Simulation summary

With HSE06 on r²SCAN geometries, we obtain for an O atom (bonded to 3 In and 1 Zn; 2.86 Å from the defect) at an O vacancy (charge +2; the missing O was bonded to 3 In and 1 Ga; nearest metals In at 2.2 Å, In at 2.3 Å, In at 2.5 Å, Ga at 2.6 Å and Ga at 3.1 Å) in amorphous In-Ga-Zn-O (In:Ga:Zn = 2:1:3) (remark: such values missed their lab check; a learned potential made the glass) a quadrupole coupling C_Q of ¹⁷O of 4.60 MHz.
With HSE06 on r²SCAN geometries, we obtain for an O atom (bonded to 2 In, 1 Ga and 1 Zn at 1.86 to 2.39 Å) in amorphous In-Ga-Zn-O (In:Ga:Zn = 2:3:1) (defect-free, melt-quenched sample 4) (remark: such values missed their lab check; a learned potential made the glass) a quadrupole coupling C_Q of ¹⁷O of 3.68 MHz.